First-principles data

Within CCSD(T)//ωB97X-D3(BJ), CF3⁻ formation through loss of neutral HOCO in DEA to gaseous CF3COOH (parent molecule: trifluoroacetic acid) (remark: not checked against measurements) is found to have a thermochemical reaction threshold ΔE(0 K) of 2.13 eV. Within CCSD(T)//ωB97X-D3(BJ), FeBr(g) + e⁻ → Fe⁻(g) + Br(g) (remark: not checked against measurements; includes a large, rough spin-orbit shift; a ground state's spin is unsure) is found to have a thermochemical reaction threshold ΔE(0 K) of 2.90 eV. the gas-phase dissociative ionization e⁻ + ZnMe(O2CH) → Zn(O2CH) + CH3⁺ + 2 e⁻ was studied in ωB97M-V//ωB97X-D3(BJ) (remark: not checked against measurements), where its thermochemical reaction threshold ΔE(0 K) equals 12.90 eV. Within CCSD(T)//ωB97X-D3(BJ), the gas-phase dissociative ionization e⁻ + AuMe(PH3) → AuMe + PH3⁺ + 2 e⁻ (remark: not checked against measurements) is found to have a thermochemical reaction threshold ΔE(0 K) of 11.22 eV. Within B2GP-PLYP-D3(BJ)//ωB97X-D3(BJ), the gas-phase ion-pair formation e⁻ + AlH2(OSiMe3) → AlH2⁺ + OSiMe3⁻ + e⁻ (remark: not checked against measurements) is found to have a thermochemical reaction threshold ΔE(0 K) of 9.96 eV. the gas-phase dissociative electron attachment e⁻ + MoCl4(OiPr) → MoCl4⁻ + OiPr was studied in ωB97M-V//ωB97X-D3(BJ) (remark: not checked against measurements), where its thermochemical reaction threshold ΔE(0 K) equals -0.60 eV. Within r2SCAN-D4//ωB97X-D3(BJ), the gas-phase dissociative ionization e⁻ + GeH2(NCMe) → GeH2 + MeCN⁺ + 2 e⁻ (NCMe: acetonitrile) (remark: not checked against measurements) is found to have a thermochemical reaction threshold ΔE(0 K) of 12.50 eV. Within PBE0-D3(BJ)//ωB97X-D3(BJ), the gas-phase dissociative electron attachment e⁻ + AlMe2(OtBu) → AlMe(OtBu) + CH3⁻ (remark: not checked against measurements) is found to have a thermochemical reaction threshold ΔE(0 K) of 3.44 eV. Within CCSD(T)//ωB97X-D3(BJ), the gas-phase reaction e + TeHCl → TeH + Cl⁺ + 2e (remark: not checked against measurements) is found to have a thermochemical reaction threshold ΔE(0 K) of 15.34 eV. the gas-phase dissociative ionization e⁻ + SiH3(dmp) → SiH2(dmp) + H⁺ + 2 e⁻ (dmp: 3-dimethylaminopropyl) was studied in ωB97M-V//ωB97X-D3(BJ) (remark: not checked against measurements), where its thermochemical reaction threshold ΔE(0 K) equals 17.33 eV. Within B2GP-PLYP-D3(BJ)//ωB97X-D3(BJ), the gas-phase dissociative ionization e⁻ + SiI(OMe)3 → Si(OMe)3⁺ + I + 2 e⁻ (remark: not checked against measurements) is found to have a thermochemical reaction threshold ΔE(0 K) of 9.58 eV. dissociative ionization of gas-phase ZrH2F2 by electron impact to give ZrH2F⁺ + F + 2e⁻ was studied in r2SCAN-D4//ωB97X-D3(BJ) (remark: not checked against measurements), where its thermochemical reaction threshold ΔE(0 K) equals 14.45 eV. Within PBE0-D3(BJ)//ωB97X-D3(BJ), the gas-phase dissociative ionization e⁻ + InCl(OiPr) → In(OiPr) + Cl⁺ + 2 e⁻ (remark: not checked against measurements) is found to have a thermochemical reaction threshold ΔE(0 K) of 15.10 eV. Within ωB97M-V//ωB97X-D3(BJ), the gas-phase ion-pair formation e⁻ + SnCl2(SMe2) → SnCl2⁻ + Me2S⁺ + e⁻ (remark: not checked against measurements) is found to have a thermochemical reaction threshold ΔE(0 K) of 7.82 eV. Within r2SCAN-D4//ωB97X-D3(BJ), the gas-phase dissociative ionization e⁻ + SnCpCl3 → SnCpCl2⁺ + Cl + 2 e⁻ (remark: not checked against measurements) is found to have a thermochemical reaction threshold ΔE(0 K) of 10.92 eV. Within r2SCAN-D4//ωB97X-D3(BJ), the gas-phase dissociative ionization e⁻ + AlMe(NEtMe) → AlMe + NEtMe⁺ (rearranged) + 2 e⁻ (remark: not checked against measurements) is found to have a thermochemical reaction threshold ΔE(0 K) of 7.83 eV. Within B2GP-PLYP-D3(BJ)//ωB97X-D3(BJ), the loss of H⁻ from C2H3 on gas-phase electron attachment to leave neutral C2H2 (parent molecule: vinyl radical) (remark: not checked against measurements) is found to have a thermochemical reaction threshold ΔE(0 K) of 0.94 eV. the loss of Br⁻ from RuOBr2 on gas-phase electron attachment to leave neutral RuOBr was studied in CCSD(T)//ωB97X-D3(BJ) (remark: not checked against measurements; some of this molecule's thresholds have a large triples correction; a ground state's spin is unsure; spin-contaminated), where its thermochemical reaction threshold ΔE(0 K) equals -0.16 eV. Within r2SCAN-D4//ωB97X-D3(BJ), the gas-phase reaction e + PbBr3 → PbBr2 + Br⁺ + 2e (remark: not checked against measurements) is found to have a thermochemical reaction threshold ΔE(0 K) of 12.88 eV. the gas-phase dissociative electron attachment e⁻ + LaMe2 → LaMe + CH3⁻ was studied in PBE0-D3(BJ)//ωB97X-D3(BJ) (remark: not checked against measurements), where its thermochemical reaction threshold ΔE(0 K) equals 2.62 eV. the gas-phase dissociative ionization e⁻ + CF2ClCF2Cl → CF2ClCF2⁺ + Cl + 2 e⁻ (parent molecule: 1,2-dichlorotetrafluoroethane) was studied in B2GP-PLYP-D3(BJ)//ωB97X-D3(BJ) (remark: this method's mean absolute error is over its lab check's limit), where its thermochemical reaction threshold ΔE(0 K) equals 12.42 eV. the reaction AlOCl2(g) + e⁻ → AlCl2⁻(g) + O(g) was studied in B2GP-PLYP-D3(BJ)//ωB97X-D3(BJ) (remark: not checked against measurements), where its thermochemical reaction threshold ΔE(0 K) equals 2.24 eV. the loss of Cl⁻ from MoF2Cl on gas-phase electron attachment to leave neutral MoF2 was studied in ωB97M-V//ωB97X-D3(BJ) (remark: not checked against measurements), where its thermochemical reaction threshold ΔE(0 K) equals 0.58 eV. the gas-phase dissociative ionization e⁻ + tBuCOOH → (CH3)3CCO⁺ + OH + 2 e⁻ (parent molecule: pivalic acid) was studied in B2GP-PLYP-D3(BJ)//ωB97X-D3(BJ) (remark: this method's mean absolute error is over its lab check's limit), where its thermochemical reaction threshold ΔE(0 K) equals 10.92 eV. electron-impact ion-pair formation from gas-phase BF(NH2)2 yielding BF(NH2)⁺ and NH2⁻ was studied in B2GP-PLYP-D3(BJ)//ωB97X-D3(BJ) (remark: not checked against measurements), where its thermochemical reaction threshold ΔE(0 K) equals 12.03 eV. the gas-phase ion-pair formation e⁻ + Bi(SH)3 → Bi(SH)2⁺ + SH⁻ + e⁻ was studied in B2GP-PLYP-D3(BJ)//ωB97X-D3(BJ) (remark: not checked against measurements), where its thermochemical reaction threshold ΔE(0 K) equals 7.36 eV. Within r2SCAN-D4//ωB97X-D3(BJ), the gas-phase ion-pair formation e⁻ + SiHF3 → SiHF2⁺ + F⁻ + e⁻ (remark: not checked against measurements) is found to have a thermochemical reaction threshold ΔE(0 K) of 12.08 eV. Within PBE0-D3(BJ)//ωB97X-D3(BJ), electron-impact ion-pair formation from gas-phase CF3OCH3 producing CF3O⁻ and CH3⁺ (parent molecule: methyl trifluoromethyl ether) (remark: not checked against measurements) is found to have a thermochemical reaction threshold ΔE(0 K) of 9.64 eV. Within PBE0-D3(BJ)//ωB97X-D3(BJ), the gas-phase ion-pair formation e⁻ + NbBr4 → NbBr3⁺ + Br⁻ + e⁻ (remark: not checked against measurements) is found to have a thermochemical reaction threshold ΔE(0 K) of 8.01 eV. Within r2SCAN-D4//ωB97X-D3(BJ), the gas-phase ion-pair dissociation e⁻ + TaClBr → TaBr⁺ + Cl⁻ + e⁻ (remark: not checked against measurements; a ground state's spin is unsure) is found to have a thermochemical reaction threshold ΔE(0 K) of 8.95 eV. the gas-phase dissociative ionization e⁻ + VOBr → VBr + O⁺ + 2 e⁻ was studied in B2GP-PLYP-D3(BJ)//ωB97X-D3(BJ) (remark: not checked against measurements), where its thermochemical reaction threshold ΔE(0 K) equals 20.34 eV. the gas-phase dissociative electron attachment e⁻ + MoO2Cl(OtBu) → MoO2Cl⁻ + OtBu was studied in B2GP-PLYP-D3(BJ)//ωB97X-D3(BJ) (remark: not checked against measurements; a ground state's spin is unsure), where its thermochemical reaction threshold ΔE(0 K) equals 2.34 eV.